DFT-r2SCAN gives VMnP in P-62m an energy of formation of -0.74 eV/atom.
DFT-r2SCAN predicts that SrSeF6 in Fm-3m, no. 225 has an energy of formation of -2.60 eV/atom.
DFT-r2SCAN gives HfRhCu2 intermetallic in I4/mmm, no. 139 an energy of formation of -0.48 eV/atom.
r2SCAN+rVV10 predicts that MgIn2Te2Se2 in C2, no. 5 has an energy of formation of -0.74 eV/atom.